exchange reaction B(CH₂CH₃)₂(CH₃)(g) + Zn(C₂H₅)₂(g) → B(CH₂CH₃)₃(g) + Zn(C₂H₅)(CH₃)(g) by ωB97X-D3(BJ) -> transition-state entropy at 298 K and 1 bar (relative to the separated reactants, singlet path, step 1 of 2) -211.3 J/(mol K), zero-point contribution to the transition-state enthalpy (relative to the separated reactants, singlet path, step 1 of 2) 9.5 kJ/mol
the gas-phase ligand exchange Ir(acac)(CO)2 + AlH(CH3)2 → IrH(CO)2 + Al(acac)(CH3)2, acac: acetylacetonate by ωB97X-D3(BJ) -> transition-state entropy at 298 K and 1 bar (relative to the separated reactants, singlet path, step 2 of 2) -179.8 J/(mol K), zero-point contribution to the transition-state enthalpy (relative to the separated reactants, singlet path, step 2 of 2) 6.4 kJ/mol
the gas-phase protolysis Pt(CH3)2CpI + HI → Pt(CH3)CpI2 + CH4 by ωB97X-D3(BJ) -> transition-state entropy at 298 K and 1 bar (relative to the separated reactants, singlet path, step 2 of 2) -134.0 J/(mol K), zero-point contribution to the transition-state enthalpy (relative to the separated reactants, singlet path, step 2 of 2) 10.7 kJ/mol
exchange reaction Rh(CH₂CHCH₂)(CO)₂(g) + GeH₄(g) → RhH(CO)₂(g) + GeH₃CH₂CHCH₂(g) by ωB97X-D3(BJ) -> transition-state entropy at 298 K and 1 bar (relative to the separated reactants, singlet path, step 1 of 2) -150.2 J/(mol K), zero-point contribution to the transition-state enthalpy (relative to the separated reactants, singlet path, step 1 of 2) 5.8 kJ/mol